PBEsol on HSE06 geometries run on wurtzite AlN (space group P63mc), Ca on Al's site next to Y on Al's site, charge +1, spin 1, about Cs symmetry, nucleus: Al with 4 N at 1.86 to 1.90 Å, 1.9 Å from the atom with the most spin, mean of 2 alike finished: quadrupole coupling constant CQ(²⁷Al) = 5.17 MHz, atomic spin population (Voronoi partitioning) = -0.001 electrons
r2SCAN on HSE06 geometries run on α-alumina (space group R-3c, no. 167), vanadium dopant on an Al site, charge -1, spin 3/2, about C3 symmetry, nucleus: Al with 6 O at 1.81 to 1.98 Å, 3.52 Å from the atom with the most spin, mean of 3 alike finished: quadrupole coupling constant CQ(²⁷Al) = -3.62 MHz, atomic spin population (Voronoi partitioning) = 0.003 electrons